[rev-vdW-DF2] bromine adatom on the (110) surface of molybdenum: shortest bond from adsorbate Br to surface Mo = 2.63 Å
[r²SCAN with semicore states] low-density non-crystalline InGaZnO4 (mass density 5.53 g/cm³), Ga atom (bonded to 4 O at 1.85 to 1.87 Å), defect-free, melt-quenched sample 4 (remark: such values missed their lab check; a learned potential made the glass; the sign means little, as η is near 1): quadrupole coupling C_Q of ⁷¹Ga = 8.3 MHz
[PBEsol ΔSCF on r²SCAN+rVV10 geometries] bare MgO(100) surface, C atom (bonded to 3 H and In; one of 3 alike) of intact adsorbed InMe3, adsorbed at an areal density of 0.71/nm² (remark: not checked against measurements): core-level C 1s binding-energy shift (relative to C bonded to 3 H and In in gaseous InMe3) = -1.39 eV
[rev-vdW-DF2//r²SCAN+rVV10] hydroxylated m-ZrO2(-111), bridging OH coverage 4.5 nm⁻², tricarbonyl(trimethylenemethane)ruthenium adsorbed on a full inhibitor layer of (dimethylamino)trimethylsilane (bound by SiMe3(NMe2) + H* → SiC3H9* + C2H7N; 3.0 per nm²), less one molecule per cell,, 1.33 nm² of surface per supercell (remark: not checked against measurements): molecular adsorption energy (negative if bound) = -0.67 eV
[scalar-relativistic r²SCAN] Fe–W pair (neutral atoms, isolated), spin treatment: unrestricted, state: lowest found: net number of unpaired spins (0.3 Å apart) = 4, net number of unpaired spins (0.35 Å apart) = 4, net number of unpaired spins (0.4 Å apart) = 4, net number of unpaired spins (0.45 Å apart) = 4, net number of unpaired spins (0.5 Å apart) = 4, net number of unpaired spins (0.6 Å apart) = 4
[r²SCAN molecular dynamics] fluorinated monoclinic HfO2(001), with 7.6 bridging F per nm², recoil ejection of O from the surface, outward normal impulse on the oxygen atom, bound to the surface via 2 hafnium neighbors and recessed 0.21 Å from the highest atom, recoil energy 10.74 eV, one trajectory in a 1.06 nm² cell at 0 K: greatest force pulling the O back = 6.61 eV/Å, rise of the O at the greatest force = 0.89 Å, angle of its flight from the normal (as the O comes clear) = 21 degrees, kinetic energy of its lateral motion (as the O comes clear) = 0.12 eV, kinetic energy of the slab (as the O comes clear) = 0.21 eV, largest displacement in the slab (as the O comes clear) = 0.21 Å
[rev-vdW-DF2] Sb_Te in free-standing monolayer 2H-MoTe2 (remark: a lower bound, as the guest's own compounds aren't counted; not checked against measurements): formation energy when neutral (Mo-rich, with Sb from solid Sb) = 0.97 eV, formation energy when neutral (Te-rich, with Sb from solid Sb) = 1.24 eV
[r²SCAN+rVV10] NF3 adsorbed at the bare (110) facet of RuAl, molecularly adsorbed at 1.00 per nm² (remark: at best metastable, as a reacted form is lower in r2SCAN+rVV10): deformation energy of the surface = 0.10 eV, deformation energy of the adsorbate = 0.15 eV, interaction energy of the deformed adsorbate and surface = -0.96 eV, nonlocal dispersion term of the adsorption energy = -0.22 eV, zero-point energy change on adsorption = -0.03 eV, highest harmonic wavenumber of the adsorbate = 686 cm-1
[ωB97X-D3(BJ)] gaseous SOBr⁻, triplet, anion of: bromooxosulfur (remark: a ground state's spin is unsure): zero-point energy = 0.087 eV
[harmonic transition-state theory on r²SCAN+rVV10//rev-vdW-DF2] reaction Al(CH3CH(CH2)CH3)2(Cp)* → Al(CH3CH(CH2)CH3)(Cp)* + CH3CH(CH2)CH3* on Al-terminated θ-CuAl2(001) (remark: the same calculation in rev-vdW-DF2 missed its lab check on barriers; a bond is so stretched that an adsorbate may be little more than its pieces): log10 of the backward rate constant in s⁻¹ (300 °C, per site at unit coverages) = 6.9
[optB86b-vdW on r²SCAN geometries] Ti (P63/mmc, #194), Mo diffusion via vacancies, occupying the Ti lattice site, associated with a missing Ti atom (remark: the same calculation in r2SCAN missed its lab check on differences between solutes; a lower path may be missing): activation energy of diffusion with equilibrium vacancies = 2.40 eV, activation energy of diffusion at a fixed vacancy concentration = 0.22 eV
[TASK] a Si vacancy near the interface of pseudomorphic Si0.75Ge0.25 on Si(001), 2.1 Å into the Si0.75Ge0.25 from interface 1, at a site bonded to 4 Si (remark: one site in one model; the same calculation in HSE06 missed its lab check): transition level above valence band of Si0.75Ge0.25 (-1/-2) = 0.42 eV
[rev-vdW-DF2] (CH3)3CN adsorbed on the Si-terminated (112) surface of tetragonal MoSi2 precovered with Si at 16.9 nm⁻², slab area 1.24 × 10⁻¹⁴ cm² per cell (remark: the surface itself rearranges; the layer rearranges into a lower form than its reference): net Bader charge on the adsorbate = -1.48 e, work function change on adsorption = -0.45 eV, highest harmonic wavenumber of the adsorbate = 3007 cm-1
[DFT-r2SCAN] In-Ga-Zn oxide (amorphous, 4:2:3 metal atomic ratio), O atom (bonded to 2 In and 1 Zn at 1.92 to 2.16 Å), defect-free, melt-quenched sample 6 (remark: such values missed their lab check; a learned potential made the glass): quadrupole coupling C_Q of ¹⁷O = 5.04 MHz, field-gradient asymmetry η = 0.17
[RPBE//rev-vdW-DF2] reaction Ti(N(CH3)2)* → Ti(CH3NCH2)* + H* on Si-terminated TiSi(210) (axes b < c < a) (remark: this method puts whole depositions too far uphill): reaction energy (each species adsorbed separately) = 0.39 eV
[optB88-vdW//rev-vdW-DF2] the reaction SiH3Cl* → SiH3* + Cl* on Si-terminated C49-TiSi2(021) (axes a < c < b) (remark: the same calculation in rev-vdW-DF2 missed its lab check; further bonds break past the saddle): activation barrier from the adsorbed reactant = 0.14 eV, energy of the transition state relative to the gas-phase reactant = -0.25 eV
[r²SCAN+rVV10] α-cristobalite SiO2(101) with a single-silanol density of 4.9 nm⁻², band of the O-H stretch of OH bonded to Hf (the highest in wavenumber of 3 such; one mode per cell) at the reacting site before the step Hf-O-H* + SiH3(NiPr2) → Hf-O-SiH3* + HNiPr2 (earlier: HfCl4 binds at O-H and loses Cl as HCl, then H2O replaces the grafted group's Cl with OH, releasing HCl (three times)), computational cell 1.6 nm² in area: mean length of the stretching bonds = 0.954 Å, Cartesian force constant between the bond's two atoms (along the bond) = 53.3 eV/Å²
[rev-vdW-DF2] SiN* dissociation to N* and Si* on the Al/Ni-terminated NiAl(110) surface: N-Si distance in the transition state (breaking bond) = 2.58 Å, magnitude of the transition state's imaginary frequency (rigid slab) = 70 cm-1, net Bader charge on the adsorbate in the transition state = -1.74 e, zero-point correction to the forward barrier = -0.03 eV
[r²SCAN+rVV10] AlMeCl2 adsorbed on bare Si(100), with buckled dimers (p(2×2)), molecularly adsorbed at 0.85 per nm² (remark: at best metastable, as a reacted form is lower in r2SCAN+rVV10): deformation energy of the surface = 0.57 eV, deformation energy of the adsorbate = 1.62 eV, interaction energy of the deformed adsorbate and surface = -4.36 eV, nonlocal dispersion term of the adsorption energy = -0.30 eV
[HSE06 on r²SCAN geometries] tin-doped P6₃mc ZnO with 2.08% substitution on the zinc sublattice (8.8×10²⁰ dopant atoms/cm³), neutral dopants arranged periodically, fixed undoped r2SCAN cell, without spin-orbit interaction (remark: not checked against measurements; the conduction band edge is ill-defined): shift on doping of the lowest level into which the conduction band edge splits = -0.635 eV, spectral weight of the lowest level into which the conduction band edge splits = 72 %, shift on doping of the second-lowest level into which the conduction band edge splits = 0.959 eV, spectral weight of the second-lowest level into which the conduction band edge splits = 27 %
[B2GP-PLYP-D3(BJ)//ωB97X-D3(BJ)] gas-phase ion-pair dissociation e⁻ + HfCl4(NH3) → HfCl3(NH3)⁺ + Cl⁻ + e⁻ (remark: not checked against measurements): thermochemical threshold energy at 0 K = 7.52 eV
[r²SCAN+rVV10] W(NtBu)2(NMe2)2 adsorbed on hydroxylated hexagonal La2O3(0001), with 10.0 OH per nm², molecularly adsorbed at 0.83 per nm² (remark: one of several forms of this termination; the surface is metastable, as it has a lower form; a bond of the surface opens): net Bader charge on the adsorbate = -0.06 e, vacuum level shift on adsorption = 0.04 eV
[HSE06 (partly with r²SCAN force constants) + T-matrix and Boltzmann transport] C (Fd-3m, #227), Zn interstitial, charge state 0, 1×10²⁰ defects per cm³ (remark: the same calculation in r2SCAN missed its lab check; from a small supercell, whose images affect the defect strongly): lattice thermal conductivity at 300 K (free paths limited by boundaries to 20 nm) = 57.3 W/(m K), lattice thermal conductivity at 300 K (free paths limited by boundaries to 100 nm) = 134 W/(m K), lattice thermal conductivity at 300 K (free paths limited by boundaries to 1000 nm) = 224 W/(m K)
[rev-vdW-DF2//r²SCAN+rVV10] β-Si3N4(0001) surface with 6.0 OH groups and 6.0 NH groups per nm², etch step (*N)2(*NH)SiF + HCl(g) → (*N)2SiClF···*NH2 (HCl adding across the Si-N back bond (to *NH)), simulation box with 1.50 nm² in-plane area (remark: r2SCAN+rVV10 missed its lab check on barriers; the surface is metastable, as it has a lower form): activation barrier (from the adsorbed state) = 1.02 eV, transition-state energy (relative to the separated reactants) = 0.79 eV, reverse barrier (from an intermediate) = 0.26 eV, overall barrier (largest rise from any state to a later one) = 1.02 eV